First-principles data

According to r2SCAN ΔSCF on r2SCAN+rVV10 geometries, a Hf atom (bonded to 4 I, and to 2 O of the surface) of intact adsorbed HfI4 on CH3-terminated amorphous SiO2 (4.1 Si-CH3 nm⁻²) (0.69 nm⁻² coverage) (remark: its lab check passed, but had no case like this; one small patch, and a learned potential made the glass; its calibration, in a metal, may not carry over; at best metastable, as a reacted form is lower; less sure for a transition metal in a compound) has a Hf 4f7/2 binding energy (referenced to the vacuum level of the adsorbate-free surface, calibrated to one measured line) of 21.79 eV.
According to r2SCAN ΔSCF on r2SCAN+rVV10 geometries, a surface Hf atom (bonded to 4 O and 2 F, and to Cl of the adsorbate; 1.1 Å below the adsorbate-free surface's top heavy atom) beside intact adsorbed HfCl4 on fluorinated m-HfO2(001) with 7.6 bridging F/nm² (0.95 nm⁻² coverage) (remark: its lab check passed, but had no case like this; one of several forms of this termination; the surface is metastable, as it has a lower form; its calibration, in a metal, may not carry over; less sure for a transition metal in a compound) has a Hf 4f7/2 binding energy (referenced to the vacuum level of the adsorbate-free surface, calibrated to one measured line) of 23.02 eV.
At the HSE06 ΔSCF on r2SCAN+rVV10 geometries level, a Hf atom (in Br3Hf; bonded to 3 Br, and to 3 O of the surface) of the adsorbed product of the step O-H* + HfBr4 → O-HfBr3* + HBr on hydroxylated α-Al2O3(0001), with 15.3 bridging OH per nm² (coverage 0.73 per nm²) (remark: its lab check passed, but had no case like this; its calibration, in a metal, may not carry over; the product may have lower forms; less sure for a transition metal in a compound) shows a Hf 4f7/2 binding energy (referenced to the vacuum level of the adsorbate-free surface, calibrated to one measured line) of 21.03 eV.
At the r2SCAN ΔSCF on r2SCAN+rVV10 geometries level, a Hf atom (in Cl3Hf; bonded to 3 Cl, and to 3 O of the surface) of the adsorbed product of the step O-H* + HfCl4 → O-HfCl3* + HCl on (111)-oriented silicon with its outermost atoms capped 1:1 by OH (0.87 nm⁻² coverage) (remark: its lab check passed, but had no case like this; an idealized termination; its calibration, in a metal, may not carry over; the product may have lower forms; less sure, as electrons probably drifted into a level that the hole pulls down; less sure for a transition metal in a compound) shows a Hf 4f7/2 binding energy (referenced to the vacuum level of the adsorbate-free surface, calibrated to one measured line) of 21.36 eV.